Q: What does r²SCAN give for Ba$_{2}$WPN$_{5}$ (space group Pmc2$_{1}$)?
A: The density is 5.66 g/cm³, the energy above competing phases is 55 meV/atom and the cohesive energy is 5.33 eV/atom.

Task: estimate the r²SCAN result for caesium trifluoride (space group I4/mcm).
Answer: density 3.80 g/cm³ and cohesive energy 2.39 eV/atom

Task: estimate the r²SCAN result for Ni$_{3}$AlSn (space group P2$_{1}$/c).
Answer: density 8.13 g/cm³, energy above competing phases 44 meV/atom, cohesive energy 4.52 eV/atom and states at Fermi level 0.51 per eV per atom

Task: estimate the r²SCAN result for LaCuO$_{2}$ (space group P4/mmm).
Answer: density 7.26 g/cm³, energy above competing phases 235 meV/atom, cohesive energy 5.66 eV/atom and states at Fermi level 0.23 per eV per atom

Q: What does r²SCAN+U give for AlV$_{2}$O$_{5}$ (space group C2/c)?
A: The density is 3.78 g/cm³ and the energy above competing phases is 95 meV/atom.

Task: estimate the r²SCAN result for La$_{2}$FeSi$_{4}$ (space group Amm2).
Answer: density 5.01 g/cm³, energy above competing phases 114 meV/atom, cohesive energy 4.98 eV/atom and states at Fermi level 0.47 per eV per atom

Task: estimate the r²SCAN result for ScGe$_{3}$N$_{5}$ (space group P2$_{1}$/m) (no spin).
Answer: density 4.95 g/cm³ and cohesive energy 4.95 eV/atom

Task: estimate the r²SCAN result for ZnInGeN3 (space group P21).
Answer: density 6.43 g/cm³, energy above competing phases 35 meV/atom and cohesive energy 3.91 eV/atom

Task: estimate the r²SCAN result for PmUSn$_{3}$ (space group Pmma).
Answer: density 8.87 g/cm³, energy above competing phases -5 meV/atom and states at Fermi level 0.50 per eV per atom

Task: estimate the r²SCAN+U result for Li$_{8}$Mn$_{3}$GeO$_{9}$ (space group Cm).
Answer: density 3.22 g/cm³

Q: What does r²SCAN+U give for Cu$_{2}$In$_{2}$O$_{5}$ (space group P2$_{1}$2$_{1}$2)?
A: The density is 6.72 g/cm³ and the energy above competing phases is 16 meV/atom.

Q: What does r²SCAN give for Cs$_{5}$KAsI$_{3}$ (space group Pmc2$_{1}$) (no spin)?
A: The density is 3.40 g/cm³ and the cohesive energy is 2.29 eV/atom.

Task: estimate the r²SCAN+U result for CdFe$_{6}$In$_{6}$SnO$_{21}$ (space group P6$_{3}$/m).
Answer: density 6.27 g/cm³ and energy above competing phases 36 meV/atom

Q: What does r²SCAN+rVV10 give for In5Se6 (space group C2/m)?
A: The density is 6.29 g/cm³, the energy above competing phases is 32 meV/atom, the cohesive energy is 3.31 eV/atom and the states at Fermi level is 0.21 per eV per atom.

Q: What does r²SCAN give for YPt$_{4}$In$_{2}$ (space group I4/mmm)?
A: The density is 13.94 g/cm³, the energy above competing phases is 110 meV/atom, the cohesive energy is 5.29 eV/atom and the states at Fermi level is 0.35 per eV per atom.

Task: estimate the r²SCAN+rVV10 result for B$_{34}$O$_{9}$S$_{28}$ (space group P3).
Answer: density 2.49 g/cm³, energy above competing phases 33 meV/atom and cohesive energy 5.49 eV/atom

Task: estimate the r²SCAN+rVV10 result for SnNbF$_{6}$ (space group I4/mmm).
Answer: density 4.42 g/cm³, energy above competing phases 99 meV/atom and cohesive energy 4.84 eV/atom

Q: What does r²SCAN give for MnBe$_{3}$ (space group Pmmn)?
A: The density is 3.78 g/cm³, the energy above competing phases is 78 meV/atom, the cohesive energy is 3.76 eV/atom and the states at Fermi level is 0.16 per eV per atom.

Q: What does r²SCAN+rVV10 give for SnMoN2 (space group P21/m)?
A: The density is 7.68 g/cm³, the energy above competing phases is 230 meV/atom, the cohesive energy is 4.91 eV/atom and the states at Fermi level is 0.31 per eV per atom.

Task: estimate the r²SCAN result for VWSi$_{2}$ (space group P1).
Answer: density 9.14 g/cm³, energy above competing phases 125 meV/atom, cohesive energy 5.80 eV/atom and states at Fermi level 0.54 per eV per atom

Q: What does r²SCAN give for Zr$_{3}$TaMoTc$_{3}$C$_{4}$ (space group P4mm)?
A: The density is 9.28 g/cm³, the cohesive energy is 7.27 eV/atom and the states at Fermi level is 0.298 per eV per atom.

Q: What does r²SCAN give for calcium selenate (space group P2/c)?
A: The density is 4.25 g/cm³, the energy above competing phases is 287 meV/atom and the cohesive energy is 4.19 eV/atom.
Measurements on CaSeO4 (tetragonal, I41/a) find a density of 3.93 g/cm³.

Q: What does r²SCAN give for HfZr$_{8}$Os$_{3}$B$_{12}$ (space group Pmm2)?
A: The density is 9.22 g/cm³, the energy above competing phases is 31 meV/atom, the cohesive energy is 7.21 eV/atom and the states at Fermi level is 0.13 per eV per atom.

Q: What does r²SCAN give for Sc3S4 (space group Cmmm)?
A: The density is 3.13 g/cm³, the energy above competing phases is 6 meV/atom, the cohesive energy is 5.63 eV/atom and the states at Fermi level is 0.26 per eV per atom.